Compound & System & Method & Remark & Result \\
\hline
amorphous oxide with a metal composition of In:Ga:Zn = 1:3:6 & O atom (bonded to 1 Ga and 2 Zn at 1.79 to 2.04 Å), defect-free quenched configuration #3 & HSE06 on r2SCAN geometries & such values missed their lab check; a learned potential made the glass & oxygen-17 quadrupolar coupling C_Q 4.72 MHz \\
amorphous InGaZnO$_4$ with a low mass density of 5.53 g cm⁻³ & O atom (bonded to 1 In, 1 Ga and 1 Zn at 1.82 to 2.14 Å), defect-free quenched configuration #6 & LAK on r2SCAN geometries & such values missed their lab check; a learned potential made the glass; the sign means little, as η is near 1 & oxygen-17 quadrupolar coupling C_Q 4.42 MHz \\
amorphous oxide with a metal composition of In:Ga:Zn = 1:3:2 & O atom (bonded to 1 In, 1 Ga and 1 Zn; 3.75 Å from the defect) at an O vacancy (charge +2; the missing O was bonded to 3 Ga; nearest metals Ga at 2.3 Å, Ga at 2.6 Å, Ga at 2.8 Å, Ga at 2.8 Å and Zn at 2.9 Å) & LAK on r2SCAN geometries & such values missed their lab check; a learned potential made the glass & oxygen-17 quadrupolar coupling C_Q 4.67 MHz \\
amorphous oxide with a metal composition of In:Ga:Zn = 3:1:1 & O atom (bonded to 3 In; to 3 In and 1 Zn without the defect; 2.49 Å from the defect) at an O vacancy (charge +2; the missing O was bonded to 2 In and 1 Ga; nearest metals Ga at 1.9 Å, In at 2.2 Å, In at 2.2 Å, In at 3.4 Å and In at 3.8 Å) & HSE06 on r2SCAN geometries & such values missed their lab check; a learned potential made the glass; includes a lasting rearrangement of the glass & oxygen-17 quadrupolar coupling C_Q -3.12 MHz \\
amorphous ternary oxide containing indium and zinc in a mole ratio of 1 to 3 & O atom (bonded to 1 In and 3 Zn; 3.53 Å from the defect) at interstitial H (charge +1; as a hydroxyl; nearest metals Zn at 2.1 Å, Zn at 2.4 Å, In at 2.6 Å, In at 2.7 Å and Zn at 2.7 Å) & LAK on r2SCAN geometries & such values missed their lab check; a learned potential made the glass; includes a lasting rearrangement of the glass; the sign means little, as η is near 1 & oxygen-17 quadrupolar coupling C_Q 1.44 MHz \\
amorphous oxide with a metal composition of In:Ga:Zn = 2:1:1 & O atom (bonded to 2 In and 1 Zn; 3.26 Å from the defect) at an O vacancy holding two H (charge 0; as two H on metals; the missing O was bonded to 4 In; nearest metals In at 1.9 Å, In at 2.4 Å, In at 2.6 Å, In at 3.5 Å and In at 3.6 Å) & DFT (r2SCAN) & such values missed their lab check; a learned potential made the glass; includes a lasting rearrangement of the glass & oxygen-17 quadrupolar coupling C_Q -3.81 MHz; asymmetry parameter η of the electric field gradient tensor 0.82 \\
amorphous oxide with a metal composition of In:Ga:Zn = 3:1:2 & O atom (bonded to 2 In and 1 Zn; to 2 In and 2 Zn without the defect; 3.08 Å from the defect) at an O vacancy (charge +2; the missing O was bonded to 2 In and 1 Ga; nearest metals In at 2.2 Å, In at 2.5 Å, Ga at 3.0 Å, Ga at 3.1 Å and In at 3.3 Å) & DFT (r2SCAN) & such values missed their lab check; a learned potential made the glass; includes a lasting rearrangement of the glass; the sign means little, as η is near 1 & oxygen-17 quadrupolar coupling C_Q -4.25 MHz; asymmetry parameter η of the electric field gradient tensor 0.92 \\
amorphous oxide with a metal composition of In:Ga:Zn = 1:2:1 & O atom (bonded to 3 Ga; 3.87 Å from the defect) at an O vacancy holding two H (charge +2; as one H on metal and a hydroxyl; the missing O was bonded to 1 Ga and 3 Zn; nearest metals Zn at 1.8 Å, Zn at 1.9 Å, Zn at 2.1 Å, Ga at 2.4 Å and In at 3.4 Å) & LAK on r2SCAN geometries & such values missed their lab check; a learned potential made the glass & oxygen-17 quadrupolar coupling C_Q 5.93 MHz \\
amorphous form of Ga$_2$O$_3$ & O atom (bonded to 3 Ga; 3.28 Å from the defect) at an O vacancy holding two H (charge +2; as one H on metal and a hydroxyl; the missing O was bonded to 3 Ga; nearest metals Ga at 1.8 Å, Ga at 1.9 Å, Ga at 2.2 Å, Ga at 2.8 Å and Ga at 2.9 Å) & HSE06 on r2SCAN geometries & such values missed their lab check; a learned potential made the glass & oxygen-17 quadrupolar coupling C_Q 6.42 MHz \\
amorphous In-Ga oxide (In:Ga = 3:1) & O atom (bonded to 4 Ga at 1.91 to 2.05 Å), defect-free, quenched sample 1 & DFT (r2SCAN) & such values missed their lab check; a learned potential made the glass & oxygen-17 quadrupolar coupling C_Q 2.63 MHz; asymmetry parameter η of the electric field gradient tensor 0.30 \\
amorphous oxide with a metal composition of In:Ga:Zn = 2:2:1 & O atom (bonded to 2 In, 1 Ga and 1 Zn at 1.91 to 2.54 Å), defect-free quenched configuration #3 & LAK on r2SCAN geometries & such values missed their lab check; a learned potential made the glass & oxygen-17 quadrupolar coupling C_Q 3.65 MHz \\
amorphous ternary oxide containing indium and gallium in a mole ratio of 1 to 5 & O atom (bonded to 1 In and 2 Ga; 2.74 Å from the defect) at an O vacancy (charge +2; the missing O was bonded to 1 In and 3 Ga; nearest metals In at 2.0 Å, Ga at 2.2 Å, Ga at 2.4 Å, Ga at 2.8 Å and Ga at 3.3 Å) & DFT (r2SCAN) & such values missed their lab check; a learned potential made the glass; includes a lasting rearrangement of the glass & oxygen-17 quadrupolar coupling C_Q 5.27 MHz; asymmetry parameter η of the electric field gradient tensor 0.15 \\
amorphous ternary oxide containing gallium and zinc in a mole ratio of 1 to 2 & O atom (bonded to 2 Ga and 2 Zn; 3.37 Å from the defect) at interstitial H (charge -1; as a hydroxyl; nearest metals Ga at 2.4 Å, Zn at 2.5 Å, Zn at 2.5 Å, Zn at 2.6 Å and Zn at 3.0 Å) & LAK on r2SCAN geometries & such values missed their lab check; a learned potential made the glass; it may ionize in a larger cell; metals trap two of the electrons, and in HSE06 such forms are almost never as stable as charge +1 & oxygen-17 quadrupolar coupling C_Q -2.79 MHz \\
amorphous oxide with a metal composition of In:Ga:Zn = 5:1:6 & O atom (bonded to 1 In, 1 Ga and 1 Zn; to 2 In, 1 Ga and 1 Zn without the defect; 2.62 Å from the defect) at an O vacancy holding two H (charge 0; as two H on metals; the missing O was bonded to 2 In and 1 Ga; nearest metals Ga at 1.8 Å, In at 2.1 Å, Zn at 3.0 Å, In at 3.2 Å and Zn at 3.4 Å) & LAK on r2SCAN geometries & such values missed their lab check; a learned potential made the glass; includes a lasting rearrangement of the glass & oxygen-17 quadrupolar coupling C_Q 5.72 MHz \\
amorphous In-Ga-Zn oxide (In:Ga:Zn = 1:1:2) & O atom (bonded to 1 Ga and 3 Zn; 2.94 Å from the defect) at an O vacancy holding one H (charge -1; as H on metal; the missing O was bonded to 1 In and 2 Zn; nearest metals Zn at 1.6 Å, Zn at 1.9 Å, In at 2.0 Å, Zn at 3.0 Å and Zn at 3.1 Å) & DFT (r2SCAN) & such values missed their lab check; a learned potential made the glass; it may ionize in a larger cell; metals trap two of the electrons, and in HSE06 such forms are almost never as stable as charge +1 & oxygen-17 quadrupolar coupling C_Q -1.12 MHz; asymmetry parameter η of the electric field gradient tensor 0.50 \\
amorphous oxide with a metal composition of In:Ga:Zn = 4:1:1 & O atom (bonded to 2 In and 2 Ga at 1.93 to 2.18 Å), defect-free quenched configuration #3 & r2SCAN with semicore states & such values missed their lab check; a learned potential made the glass & oxygen-17 quadrupolar coupling C_Q -3.39 MHz \\